DFT results

With DFT-r2SCAN, we obtain for HfOsAs (P-62m) a net spin moment of 0.00 Bohr magnetons per atom. Calculations on Sn2SeBr2 (P-3m1) with r2SCAN+rVV10 yield a net spin moment of 0.00 Bohr magnetons per atom. Calculations on RbVB2O6 (Pmn21) with DFT-r2SCAN yield a net spin moment of 0.00 Bohr magnetons per atom. Calculations on TiBeGe (P63/mmc) with DFT-r2SCAN yield a net spin moment of 0.00 Bohr magnetons per atom. Calculations on PtCdIn (P4/nmm) with DFT-r2SCAN yield a net spin moment of 0.00 Bohr magnetons per atom. Calculations on NaSc3Bi2Te2 (R-3m) with r2SCAN+rVV10 yield a net spin moment of 0.00 Bohr magnetons per atom. Calculations on LiCaCl3 (R3c) with r2SCAN+rVV10 yield a net spin moment of 0.00 Bohr magnetons per atom. Calculations on Cs2ZrSnTe4 (P2/m) with r2SCAN+rVV10 yield a net spin moment of 0.00 Bohr magnetons per atom.